Calculations on Os₂MgO₆ (P312) with r2SCAN meta-GGA yield a net magnetic moment μ of 0.00 Bohr magnetons per atom.